Computed values

compound; space group; case; functional; remark; result
Y3AuCu2; P4/mmm; -; r²SCAN+D3(BJ)+SOC; -; electronic density of states near the Fermi level (within about 0.2 eV) 0.546 states/eV per atom
BaCaAuAs; F-43m; -; PBEsol; -; electron effective mass 0.12 m₀
Ga2SiSe; I-42d; +1% biaxial strain in the (100) plane; r²SCAN; -; "lowest Γ-point phonon frequency excluding acoustic modes (imaginary reported as negative) 74.05 cm^-1; mean electronic dielectric constant ε∞ 11.13; isotropically averaged refractive index n(λ → ∞) 3.336"
CsKBiF6; P3m1; -; SevenNet-0 (machine-learned potential); doubtful: the cell and its end members may not have kept one structure; E_mix (ref. Cs2BiF6 and K2BiF6, both P-3m1) 10.21 meV/atom